Calculated properties

crystal & system & functional & shortest Na-W distance [angstrom] & E$_{def}$ of the sheet [eV] \\
\hline
one Na atom on substrate-free monolayer 1H-WSe$_{2}$ with an isolated O_Se point defect in the top Se sublayer & activated state for permeation through the membrane & r2SCAN+rVV10 & 2.59 & 5.94 \\